First-principles data

Formula  System  Method  Remark  Result
reconstructed, initially bare β-Ga2O3(010) surface with 5.1 HF/nm² adsorbed  removal of one surface atom as GaF3(g), 1.37 nm² slab cell  rev-vdW-DF2//r2SCAN+rVV10  not checked against measurements; a rebuilt layer, which a real surface needn't reach; an upper bound  lowest removal energy found among the sites, with any ligands supplied by the surface 4.18 eV
gas-phase reaction Al(CH3CH(CH2)CH3)2(N(CH3)2) → Al(CH3CH(CH2)CH2)(CH3CH(CH2)CH3) + HN(CH3)2  -  optB88-vdW//PBE0-D3(BJ)  the same calculation in ωB97M-V missed its lab check on main-group barriers; the saddle lies below the separated products  single-step activation enthalpy at 298 K 153.7 kJ/mol
Si(100)-(2×1) surface made up of H–Si–Si–NH2 dimers with all NH2 groups on one side of the row  band of the Si-N stretch of NH2 bonded to Si (mixed with the motion of the slab's own bonds; 4 modes per cell), 1.2 nm² per periodic cell  rev-vdW-DF2  -  harmonic vibrational frequency (intensity-weighted average) 788 cm⁻¹
InGaZnO4 in a low-density amorphous state at 4.75 g/cm³  O atom (bonded to 1 In and 2 Ga; 3.92 Å from the defect) at an O vacancy holding one H (charge -1; as H on metal; the missing O was bonded to 2 In and 1 Zn; nearest metals In at 1.4 Å, In at 2.4 Å, Zn at 2.6 Å, Ga at 3.1 Å and In at 3.7 Å)  LAK on r2SCAN geometries  such values missed their lab check; a learned potential made the glass; metals trap two of the electrons, and in HSE06 such forms are almost never as stable as charge +1  ¹⁷O quadrupole coupling C_Q (eQV_zz/h) 5.07 MHz